Calculated properties

Crystal  Space group  Method  Remark  Excess enthalpy over a mechanical mixture of Cm SnSi₈C and Cm SnGe₈C [meV/atom]
SnSi₄Ge₄C  Cm, no. 8  BLYP  doubtful: it includes the strain energy of another functional's geometry  6.693